First-principles data

compound & space group & system & method & remark & result \\
\hline
trigonal ordered AlAs$_{0.125}$Sb$_{0.875}$ & #156 & P$_\text{Sb}$ (site 2 of 7), 1 out of 21 & r2SCAN & - & substitution energy -0.7 eV \\
rhombohedral Pb$_{2}$AlTaO$_{6}$ & #148 & V$_\text{O}^{×}$, 40 atoms/cell & PBEsol & - & mean outward shift of the defect site's first shell of neighbours 0.104 Å; largest shift of a host atom 0.256 Å \\
rhombohedral Y$_{5}$Zr$_{3}$N$_{8}$ & #166 & V$_\text{N}^{×}$ (next to 3 Y and 3 Zr), 32-atom supercell, elemental reference states & PBEsol & - & formation energy 4.0 eV \\
rhombohedral Cd$_{7}$S$_{2}$Te$_{5}$ & #160 & V$_\text{Cd}^{×}$ (site 1 of 7), 42 atoms/cell & r2SCAN & - & mean outward shift of the defect site's first shell of neighbours -0.251 Å; largest shift of a host atom 0.306 Å \\
(100)-oriented tetragonal Co$_{3}$Ag$_{2}$Cu$_{2}$ surface & #107 & t$_{film}$ = 5.3 Å & HSE06 & - & density of states within about 0.2 eV of the Fermi level 0.258 states/eV per atom; spin polarisation near the Fermi level -6.56 %; largest spin moment on one atom 2.243 μB \\
CaLaCuGa & - & (110) film, approximately 10 Å thick, with Ba on the outermost Ca sites & HISS & - & density of states within about 0.2 eV of the Fermi level 0.437 states/eV per atom \\
(100)-oriented tetragonal YFe$_{2}$GeP surface & #107 & t$_{film}$ = 3.9 Å & PBEsol+SOC & - & magnetic moment 0.4 μB/atom \\
monoclinic PtTa$_{2}$S$_{4}$Se$_{2}$ & #12 & sheet, 1L & v2-sregTM & - & work function 5.3 eV \\
(11$\bar{2}$0)-oriented rhombohedral HfZrAsP surface & #160 & t$_{film}$ = 3.7 Å & PBEsol & - & surface energy 1.7 J/m2 \\
tetragonal CeRhIn$_{5}$ & #123 & Au$_\text{Rh}$, 1 out of 4 & MACE-MPA-0 (machine-learned potential) & - & substitution energy 0.7 eV \\
(100)-oriented monoclinic Au$_{5}$Cu$_{4}$Ga$_{2}$ surface & #12 & t$_{film}$ = 8.5 Å & r2SCAN & - & work function 4.6 eV \\
hexagonal Ca$_{6}$CuPdGa$_{6}$Sn$_{4}$ & #189 & - & PBEsol & - & formation energy -0.5 eV/atom \\
(100)-oriented orthorhombic Sr$_{3}$Al$_{2}$SnGe surface & #44 & t$_{film}$ = 6.5 Å & HSE06 & - & density of states within about 0.2 eV of the Fermi level 0.476 states/eV per atom \\
cubic MoNi$_{3}$ & #223 & V$_\text{Ni}^{×}$, 32-atom supercell, Ni-rich conditions & r2SCAN & - & formation energy 1.4 eV \\
hexagonal YNi$_{3}$Cu$_{2}$ & #191 & Au$_\text{Cu}$, 1 out of 12 & r2SCAN & - & substitution energy -0.1 eV \\
(11$\bar{2}$0)-oriented rhombohedral Ni$_{2}$CuAl$_{4}$ surface & #166 & t$_{film}$ = 6.1 Å & optB88-vdW & - & density of states within about 0.2 eV of the Fermi level 0.433 states/eV per atom \\
(100)-oriented orthorhombic Zr$_{3}$Ga$_{5}$ surface & #63 & t$_{film}$ = 8.8 Å & PBEsol & - & surface energy 2.2 J/m2 \\
V3Al & Fm-3m & - & r2SCAN & - & formation energy -0.1 eV/atom \\
monoclinic CrRu$_{5}$ & #8 & - & r2SCAN & - & lowest optical phonon at the zone centre (negative if imaginary) 128.0 cm⁻¹ \\
SrFeN2 & P21/c & (110) surface, 8.8 Å film & r²SCAN+rVV10 & - & density of states within about 0.2 eV of the Fermi level 0.519 states/eV per atom \\
(110)-oriented tetragonal Ti$_{4}$Nb$_{3}$ surface & #139 & t$_{film}$ = 4.6 Å & HISS & - & calculated band gap 0.0 eV \\
Sn4Se5 & I4/m & - & revTPSS & - & calculated band gap 0.0 eV \\
Sr2CoPdN & P4/mmm & K substituting for Sr, 1 in 12 & r²SCAN+rVV10+SOC & doubtful: it includes the strain energy of another functional's geometry & substitution energy 1.9 eV \\
lithium niobate-type zinc metagermanate & - & - & TASK & - & calculated widest gap near the Fermi level 3.295 eV; calculated gap between filled and empty levels 3.295 eV \\